Compound; Space group; Method; Volume [Å³/atom]
MoNbS3Se; P3m1; HSE06+D3(BJ); 18